PBEsol on HSE06 geometries run on m-HfO2, complex formed by substitutional nitrogen on the oxygen site and substitutional fluorine on the oxygen site, charge -1, spin 1/2, on the O site with 4 Hf at a mean 2.20 Å and the O site with 3 Hf at a mean 2.08 Å, about C1 symmetry, nucleus: O with 4 Hf at 2.12 to 2.29 Å, 2.13 Å from the atom with the most spin finished: isotropic ¹⁷O hyperfine coupling a = -0.82 MHz, axial ¹⁷O hyperfine coupling b (A∥ = a + 2b) = -5.99 MHz, quadrupole coupling eQVzz/h of ¹⁷O = 0.28 MHz, net spin on the atom (in its Voronoi cell) = 0.077 electrons
PBEsol on HSE06 geometries run on c-In2O3, oxygen self-interstitial, charge -1, spin 1/2, about C1 symmetry, nucleus: O with 4 In at 2.14 to 2.21 Å, 2.67 Å from the atom with the most spin (remark: this charge is never the stable one) finished: isotropic ¹⁷O hyperfine coupling a = -6.42 MHz, axial ¹⁷O hyperfine coupling b (A∥ = a + 2b) = -8.82 MHz, quadrupole coupling eQVzz/h of ¹⁷O = 1.27 MHz, net spin on the atom (in its Voronoi cell) = 0.052 electrons
r2SCAN on HSE06 geometries run on α-quartz SiO2, substitutional scandium on the silicon site, charge +1, spin 1, about C1 symmetry, nucleus: O with 1 Si at 1.60 Å and 1 Sc at 1.90 Å, 2.75 Å from the atom with the most spin (remark: a lower, rearranged state exists; in a test radical the isotropic part was over 25% off the all-electron value) finished: isotropic ¹⁷O hyperfine coupling a = -13.2 MHz, axial ¹⁷O hyperfine coupling b (A∥ = a + 2b) = -4.01 MHz
HSE06 run on ZnO, complex formed by a zinc vacancy and substitutional tin on the zinc site, charge +2, spin 1, about Cs symmetry, nucleus: O with 4 Zn at 1.95 to 1.99 Å, 3.02 Å from the atom with the most spin, mean of 2 alike finished: isotropic ¹⁷O hyperfine coupling a = -2.03 MHz, axial ¹⁷O hyperfine coupling b (A∥ = a + 2b) = -2.91 MHz, quadrupole coupling eQVzz/h of ¹⁷O = -0.61 MHz, field-gradient asymmetry η = 0.52, net spin on the atom (in its Voronoi cell) = 0.031 electrons, net s spin on the atom (in its PAW sphere) = 0.001 electrons
HSE06 run on alpha-Al2O3 (R-3c), Fe on Al's site, charge -2, spin 3/2, about C3 symmetry, nucleus: O with 3 Al at 1.78 to 1.89 Å and 1 Fe at 2.29 Å, 2.29 Å from the atom with the most spin, mean of 3 alike finished: isotropic ¹⁷O hyperfine coupling a = -11.6 MHz, axial ¹⁷O hyperfine coupling b (A∥ = a + 2b) = -1.79 MHz, quadrupole coupling eQVzz/h of ¹⁷O = 2.79 MHz, field-gradient asymmetry η = 0.60, net spin on the atom (in its Voronoi cell) = 0.029 electrons, net s spin on the atom (in its PAW sphere) = 0.004 electrons
DD-PBE0 on HSE06 geometries run on 4H-SiC, complex formed by interstitial oxygen and substitutional boron on the silicon site, 4H polytype, charge 0, spin 1/2, on the hexagonal site of Si, about C1 symmetry, nucleus: O with 1 B at 1.38 Å and 1 C at 1.44 Å, part of the defect, 2.29 Å from the atom with the most spin finished: isotropic ¹⁷O hyperfine coupling a = -130 MHz, axial ¹⁷O hyperfine coupling b (A∥ = a + 2b) = -9.89 MHz, quadrupole coupling eQVzz/h of ¹⁷O = -9.79 MHz, net spin on the atom (in its Voronoi cell) = 0.073 electrons
r2SCAN on HSE06 geometries run on anatase TiO2 (I41/amd), Cu on Ti's site, charge 0, spin 3/2, about C2v symmetry, nucleus: O with 2 Ti at 1.92 Å and 1 Cu at 1.97 Å, 1.97 Å from the atom with the most spin (remark: a lower, rearranged state exists; in a test radical the isotropic part was over 25% off the all-electron value) finished: isotropic ¹⁷O hyperfine coupling a = -20.1 MHz, axial ¹⁷O hyperfine coupling b (A∥ = a + 2b) = -10.9 MHz
HSE06 run on zircon-type HfSiO4, substitutional fluorine on the oxygen site, charge 0, spin 1/2, about Cs symmetry, nucleus: O with 1 Si at 1.62 Å and 2 Hf at 2.10 to 2.30 Å, 1.62 Å from the atom with the most spin, mean of 2 alike (remark: this charge is never the stable one) finished: isotropic ¹⁷O hyperfine coupling a = -38.8 MHz, axial ¹⁷O hyperfine coupling b (A∥ = a + 2b) = -8.44 MHz, net spin on the atom (in its Voronoi cell) = 0.052 electrons, net s spin on the atom (in its PAW sphere) = 0.004 electrons, net p spin on the atom (in its PAW sphere) = 0.037 electrons
PBEsol on HSE06 geometries run on beta-Ga2O3 (C2/m), Fe on Ga's site next to interstitial H, charge +1, spin 5/2, on the Ga site with 6 O at a mean 2.00 Å, about Cs symmetry, nucleus: O with 3 Ga at 1.86 to 2.08 Å and 1 Fe at 2.13 Å, 2.13 Å from the atom with the most spin, mean of 2 alike finished: isotropic ¹⁷O hyperfine coupling a = -9.89 MHz, axial ¹⁷O hyperfine coupling b (A∥ = a + 2b) = -2.59 MHz, quadrupole coupling eQVzz/h of ¹⁷O = -2.59 MHz, net spin on the atom (in its Voronoi cell) = 0.086 electrons
DD-PBE0 on HSE06 geometries run on m-ZrO2, substitutional aluminum on the zirconium site, charge +1, spin 1, about C1 symmetry, nucleus: O with 1 Al at 1.98 Å and 3 Zr at 2.20 to 2.64 Å, 3.05 Å from the atom with the most spin (remark: a lower, rearranged state exists) finished: isotropic ¹⁷O hyperfine coupling a = -7.10 MHz, axial ¹⁷O hyperfine coupling b (A∥ = a + 2b) = -7.43 MHz, quadrupole coupling eQVzz/h of ¹⁷O = -1.83 MHz, net spin on the atom (in its Voronoi cell) = 0.090 electrons
r2SCAN on HSE06 geometries run on cubic Y2O3, yttrium vacancy, charge +2, spin 3/2, on the Y site with 6 O at a mean 2.28 Å, about C2 symmetry, nucleus: O with 3 Y at 2.17 to 2.23 Å, 3.13 Å from the atom with the most spin, mean of 2 alike (remark: the state is in doubt; the ground state is unsure; in a test radical the isotropic part was over 25% off the all-electron value) finished: isotropic ¹⁷O hyperfine coupling a = -5.03 MHz, axial ¹⁷O hyperfine coupling b (A∥ = a + 2b) = -4.73 MHz
r2SCAN on HSE06 geometries run on ZrHfO4 (Pc, monoclinic), complex formed by interstitial hydrogen and substitutional fluorine on the oxygen site, polar orthorhombic phase, Hf and Zr in alternate (001) planes, charge +1, spin 1/2, on the O site with 1 Hf and 2 Zr at a mean 2.11 Å, about C1 symmetry, nucleus: O with 2 Zr at 2.02 to 2.22 Å and 1 Hf at 2.08 Å, 2.22 Å from the atom with the most spin (remark: this charge is never the stable one; in a test radical the isotropic part was over 25% off the all-electron value) finished: isotropic ¹⁷O hyperfine coupling a = -9.64 MHz, axial ¹⁷O hyperfine coupling b (A∥ = a + 2b) = -3.62 MHz
DD-PBE0 on HSE06 geometries run on InGaZnO4 (P2/m), N on O's site next to N on O's site, Ga and Zn ordered in rows, charge +3, spin 1/2, on the O site with 2 Ga and 2 Zn at a mean 1.99 Å and the O site with 1 Ga and 3 In at a mean 2.15 Å, about Cs symmetry, nucleus: O with 1 Zn at 1.94 Å and 3 In at 2.14 to 2.30 Å, 2.76 Å from the atom with the most spin, mean of 2 alike finished: isotropic ¹⁷O hyperfine coupling a = -0.38 MHz, axial ¹⁷O hyperfine coupling b (A∥ = a + 2b) = -3.24 MHz, quadrupole coupling eQVzz/h of ¹⁷O = 1.53 MHz, net spin on the atom (in its Voronoi cell) = 0.018 electrons